Calculated properties

Q: What does HSE06 on r2SCAN geometries give for an In atom (with a share of the trapped electrons; neighbours O at 2.16, 2.18, 2.20, 2.22 and 2.33 Å; nearest metal Zn at 3.13 Å; 1.8 Å from the defect) at an O vacancy (charge 0; the missing O was bonded to 2 In and 1 Ga; nearest metals In at 1.7 Å, In at 1.8 Å, Ga at 2.4 Å, In at 3.0 Å and Ga at 3.4 Å) in amorphous In-Ga-Zn oxide (In:Ga:Zn = 3:2:1) (remark: such values missed their lab check, which had only other elements; a learned potential made the glass)?
A: The quadrupole coupling C_Q of ¹¹⁵In is -157 MHz and the field-gradient asymmetry η is 0.72.